First-principles data

Na₂LiAgAu₂C₆ in C2 by r²SCAN+D4 → hole eff. mass (directional harmonic avg.) 1.073 m₀
MgZn₃SeS₂Te in Amm2 by r²SCAN → hole eff. mass (directional harmonic avg.) 0.322 m₀, highest zone-center phonon frequency of the computed cell 312.0 1/cm, formation energy referenced to the Amm2 phases of MgZn₃Se₃Te and MgZn₃S₃Te 10.56 meV per atom
CdAsS2Br in C2/m by LDA → hole eff. mass (directional harmonic avg.) 0.804 m₀
GaIn₆P₂As₅ in R3m by r²SCAN (remark: doubtful: the gap is so narrow that the bands may be inverted) → hole eff. mass (directional harmonic avg.) 0.065 m₀
Cs₂TeCl₄Br₂ in I4/mmm by GGA-PBEsol → hole eff. mass (directional harmonic avg.) 1.460 m₀, Voigt–Reuss–Hill shear modulus 6.16 GPa, E_VRH 15.56 GPa, elastic stiffness constant C11 19.77 GPa, elastic stiffness constant C12 5.43 GPa, elastic stiffness constant C13 7.85 GPa
InGaSe₃ in Cc by HSEsol (remark: doubtful) → hole eff. mass (directional harmonic avg.) 0.422 m₀
BaCu₂SiS₄ in I4̄2m by TASK → hole eff. mass (directional harmonic avg.) 0.905 m₀
RbOsF₆ in R3̄m by GGA-PBEsol (remark: doubtful) → hole eff. mass (directional harmonic avg.) 7.334 m₀
MgAl₂Se₄ in I4̄2m by r²SCAN → hole eff. mass (directional harmonic avg.) 1.051 m₀
La2Mn2O3Te2 in Immm by r²SCAN (remark: doubtful) → hole eff. mass (directional harmonic avg.) 1.157 m₀
RbInO₂ in R3m by mTASK (remark: doubtful) → hole eff. mass (directional harmonic avg.) 1.966 m₀
CsKO₂ in C2/c by LDA → hole eff. mass (directional harmonic avg.) 3.495 m₀
Ca2SeH2 in I4/mmm by r²SCAN-L → hole eff. mass (directional harmonic avg.) 0.760 m₀
AgZn₂GaS₄ in I4̄2m by LDA → hole eff. mass (directional harmonic avg.) 0.530 m₀, Voigt–Reuss–Hill shear modulus 30.58 GPa, E_VRH 81.75 GPa, elastic stiffness constant C11 109.3 GPa, elastic stiffness constant C12 71.69 GPa, elastic stiffness constant C13 70.67 GPa
TlPbTeBr in R3m by GGA-PBEsol → hole eff. mass (directional harmonic avg.) 0.279 m₀, Voigt–Reuss–Hill shear modulus 10.65 GPa, E_VRH 28.36 GPa, elastic stiffness constant C11 39.66 GPa, elastic stiffness constant C12 21.00 GPa
MgCdSnSe₂S in Cm by mBEEF → hole eff. mass (directional harmonic avg.) 0.506 m₀